{"formula": "Ag3In", "sg": "C2/m", "case": "Ge substituting for In, 1 in 8", "xc": "MS-B86bl", "remark": "doubtful: it includes the strain energy of another functional's geometry", "substitutional energy [eV]": 0.6}